| compound | space group | theory | wavenumber of the lowest-lying optical phonon at the Brillouin zone centre (negative if imaginary) [cm^-1] |
|---|---|---|---|
| LuFeSi | P-62m | PET-OMat-S (machine-learned potential) | 91.45 |